TiSiC2 (space group P63mc) by GGA-PBEsol → mass density 3.594 g/cc, mean NN distance 1.913 Å, length of lattice vector a 3.222 Å, length of lattice vector c 10.28 Å, average of the 4 shortest interatomic distances from the Ti site 2.001 Å
CoIrCuAl (space group I4̄m2, #119) by GGA-PBEsol → mass density 11.46 g/cc, mean NN distance 2.591 Å, length of lattice vector a 3.689 Å, length of lattice vector c 7.277 Å, average of the 12 shortest interatomic distances from the Ir site 2.597 Å
InGa₃AlAs₅ (space group Imm2, #44) by GGA-PBE → mass density 4.856 g/cc, mean NN distance 2.510 Å, length of lattice vector a 4.120 Å, lattice parameter b 4.123 Å, length of lattice vector c 29.21 Å, average of the 4 shortest interatomic distances from the As site 2.527 Å
Ge9C (space group Imm2) by GGA-PBEsol → mass density 5.425 g/cc, mean NN distance 2.280 Å, length of lattice vector a 3.857 Å, lattice parameter b 19.39 Å, length of lattice vector c 5.449 Å, average of the 4 shortest interatomic distances from the C site 2.102 Å
Cr₂PI (space group P3m1, #156) by rev-vdW-DF2 → mass density 5.454 g/cc, mean NN distance 2.383 Å, length of lattice vector a 3.617 Å, length of lattice vector c 7.038 Å, avg. 1NN shell distance (Cr site) 2.338 Å
TiAlCo₆ (space group P4/mmm, #123) by GGA-PBE → mass density 7.720 g/cc, mean NN distance 2.510 Å, length of lattice vector a 3.619 Å, length of lattice vector c 7.035 Å, average of the 12 shortest interatomic distances from the Al site 2.518 Å
SiGe₇ (space group P3m1, #156) by GGA-PBEsol → mass density 4.941 g/cc, mean NN distance 2.441 Å, length of lattice vector a 3.987 Å, length of lattice vector c 13.10 Å, average of the 4 shortest interatomic distances from the Si site 2.429 Å
Al4SbP3 (space group P-43m), +1% uniaxial strain along [001] by GGA-PBEsol → mass density 2.971 g/cc, mean NN distance 2.427 Å, minimum distance from Sb to its nearest neighbors 2.575 Å, maximum first-shell Sb–neighbour separation r_max 2.575 Å, average lateral strain -0.334 %
MoNbWC₃ (space group P3m1, #156) by r²SCAN → mass density 10.59 g/cc, mean NN distance 2.182 Å, length of lattice vector a 3.108 Å, length of lattice vector c 7.660 Å, average of the 6 shortest interatomic distances from the Mo site 2.202 Å
AlInAsSb (space group Pmm2, #25) by GGA-PBEsol → mass density 4.930 g/cc, mean NN distance 2.584 Å, length of lattice vector a 4.297 Å, lattice parameter b 4.341 Å, length of lattice vector c 6.111 Å, average of the 4 shortest interatomic distances from the As site 2.585 Å
MgAl3B8 (space group Fmmm) by GGA-PBEsol → mass density 3.087 g/cc, mean NN distance 1.950 Å, length of lattice vector a 6.554 Å, lattice parameter b 10.44 Å, length of lattice vector c 12.07 Å
Ca₂TiPbO₆ (space group P4/mmm, #123) by GGA-PBEsol → mass density 5.468 g/cc, mean NN distance 2.111 Å, length of lattice vector a 4.036 Å, length of lattice vector c 8.040 Å, average of the 12 shortest interatomic distances from the Ca site 2.853 Å
CSiO4 (space group P21) by GGA-PBE → mass density 2.618 g/cc, mean NN distance 1.420 Å, length of lattice vector a 4.427 Å, lattice parameter b 7.548 Å, length of lattice vector c 4.527 Å, β angle of the conventional unit cell 119.2 deg
MgZnO₂ (space group P4̄m2, #115) by GGA-PBEsol → mass density 4.273 g/cc, mean NN distance 1.971 Å, length of lattice vector a 3.248 Å, length of lattice vector c 4.483 Å, average of the 4 shortest interatomic distances from the Mg site 1.968 Å
NbSi₅C₃Ge₃ (space group P3m1, #156) by GGA-PBE → mass density 4.188 g/cc, mean NN distance 2.075 Å, length of lattice vector a 3.480 Å, length of lattice vector c 18.41 Å, average of the 3 shortest interatomic distances from the Nb site 2.120 Å
BaMn₂O₃ (space group Cmmm, #65) by GGA-PBE → mass density 5.120 g/cc, mean NN distance 2.092 Å, length of lattice vector a 4.026 Å, lattice parameter b 11.91 Å, length of lattice vector c 3.995 Å, average of the 8 shortest interatomic distances from the Ba site 2.855 Å